Simulation summary

## Cs2AuO (Pnnm)
DFT-r2SCAN results
formation energy: -0.88 eV/atom

## Ta2CrOs (Fm-3m)
DFT-r2SCAN results
formation energy: -0.31 eV/atom

## CrRhTe2 (P-3m1)
DFT-r2SCAN results
formation energy: -0.32 eV/atom

## BaTbCuO2(BO3) (P4bm)
DFT-r2SCAN results
formation energy: -2.76 eV/atom